Computed values

In2ScAlN4 (Pm), +2% biaxial strain in the (100) plane by DFT (PBEsol) → electron effective mass m* 0.15 mₑ